formula  space group  functional  result
triclinic MnPO$_{4}$  No. 2  r2SCAN+U  effective mass of electrons 1.80 m_0
BiCrHfO6  P42nm  r2SCAN+U  magnitude of C$_{Q}$(Cr) 4.25 MHz; highest-frequency Cr NQR line 2.40 MHz; V$_{zz}$ at the Hf nucleus 13.1 ×10²¹ V/m²; quadrupole asymmetry parameter for hafnium 0.72; magnitude of C$_{Q}$(Hf) 1067 MHz; highest-frequency Hf NQR line 216 MHz
monoclinic Na$_{4}$CaSi$_{2}$Te$_{6}$  No. 5  r2SCAN+rVV10  effective mass of electrons along the crystallographic b axis 0.39 m_0; effective electron mass at 10° to the a direction 0.46 m_0; electron effective mass m$_{e}$* at 10° from the (001) normal 0.99 m_0
orthorhombic ScHf$_{2}$Rh$_{5}$  No. 55  DFT (r2SCAN)  N_3d(E$_{F}$) of Sc in states/(eV·Sc atom) 0.18; N_5d(E$_{F}$) of Hf in states/(eV·Hf atom) 0.32; N_4d(E$_{F}$) of Rh in states/(eV·Rh atom) 0.71
tetragonal HfZrMnRu  No. 99  DFT (r2SCAN)  intensity reflection coefficient at 450 nm 48 %; intensity reflection coefficient at 550 nm 49 %; intensity reflection coefficient at 633 nm 51 %; intensity reflection coefficient at 650 nm 51 %
Pd2ZnIn4  R-3m  DFT (r2SCAN)  spectral width of the hyperbolic regime 0.00 eV; avg. Im ε$_{inter}$ for λ from 800 to 2500 nm 37
TiMnPd2  I4/mmm  DFT (r2SCAN)  plasma frequency ω$_{p}$ 1.97 eV; rms band velocity at the Fermi level 2.51 ×10⁵ m/s; ρ·λ 34.8 ×10⁻¹⁶ Ω m²; smallest intraband plasma frequency 1.79 eV; maximum plasma frequency 2.05 eV; best-axis ρλ 32.8 ×10⁻¹⁶ Ω m²
Pd12Ag3Au  P4/mmm  DFT (r2SCAN)  per-atom electron population of the occupied Pd(4d) states 9.3; palladium 4d band centre (filled states only, Fermi level at zero) -2.26 eV; per-atom electron population of the occupied Ag(4d) states 9.8; silver 4d band centre (filled states only, Fermi level at zero) -4.20 eV; per-atom electron population of the occupied Au(5d) states 9.7; gold 5d band centre (filled states only, Fermi level at zero) -3.97 eV
Tl5AsSe  P21/m  r2SCAN+rVV10  avg. Bader vol. (Tl) 31.1 Å3; avg. Bader vol. (As) 27.4 Å3; avg. Bader vol. (Se) 30.4 Å3
orthorhombic Sc$_{3}$Zr$_{2}$Al  No. 65  DFT (r2SCAN)  lightness (L*) 80; a* coordinate in CIELAB color space 2; b* coordinate in CIELAB colour space 4; CIELAB chroma C* 5
orthorhombic CaFeAl$_{4}$  No. 51  DFT (r2SCAN)  Néel temperature 244 K; magnetic transition temperature from mean-field theory (MFT) 316 K; Curie–Weiss temperature 223 K; bandwidth of the spin-wave dispersion 168 meV; max. magnon speed 34 km/s
tetragonal CaPd$_{2}$In$_{2}$  No. 129  DFT (r2SCAN)  E$_{f}$ -0.65 eV atom⁻¹
orthorhombic Ca$_{2}$MnTe$_{3}$  No. 63  r2SCAN+rVV10  max. atomic-sphere spin moment m$_{s}$ 4.24 Bohr magnetons
monoclinic RbNpVO$_{6}$  No. 5  r2SCAN+U  formation energy relative to the convex hull 0.0 meV per atom; mass per unit volume 4.61 g/cm^3
hexagonal Ba$_{2}$Au$_{6}$Sn$_{3}$  No. 189  DFT (r2SCAN)  DOS at the Fermi level 0.43 per eV per atom
Mg7Al  P-6m2  DFT (r2SCAN)  avg. Bader vol. (Mg) 12.1 Å3; avg. Bader vol. (Al) 53.3 Å3